First-principles data

magnesium orthotitanate (Mg<sub>2</sub>TiO<sub>4</sub>) in P4<sub>3</sub>22 | DFT-r2SCAN (remark: doubtful) | harmonic average of the effective mass of holes over crystal directions 1.877 m_0
beryllium sulfide (BeS) in P-3m1 | GLLB-SC (remark: doubtful) | harmonic average of the effective mass of holes over crystal directions 0.689 m_0
HgAg<sub>2</sub>SiSTe<sub>3</sub> in Cm | r2SCAN+D4 | harmonic average of the effective mass of holes over crystal directions 0.229 m_0
CuAu-ordered CuGaS2 in P-4m2 | r2SCAN+SOC | harmonic average of the effective mass of holes over crystal directions 0.477 m_0; vs observed: CuGaS2 (chalcopyrite, I-42d): hole mass 0.69 m_e